compound, symmetry, system, functional, remark, result
Sc4Au3In, R-3m, "neutral Au vacancy (V_Au) (14-fold site), 32-atom cell", GGA-PBEsol, -, average DOS within approximately ±0.4 eV of the Fermi level 0.882 states/eV per atom
LaCu2GeSi, I4mm, "neutral Cu-on-Si antisite (Cu_Si), 25-atom cell, from the pure elements", GGA-PBEsol, -, ΔEf 1.52 eV
Al3PAs2(100), C2, 17.8 Å film, optPBE-vdW, doubtful: it includes the strain energy of another functional's geometry, γ_surf 0.95 J/m2
NiSb2(001), Pa-3, 9.3 Å film, GGA-PBEsol, -, γ_surf 0.65 J/m2